## alpha-NaFeO2-type NaInO2 (R-3m), on the lattice of CuInO2
LAK results
calculated band gap: 1.47 eV
lab value: unstrained NaInO2 (R-3m): band gap 3.9 eV (powder)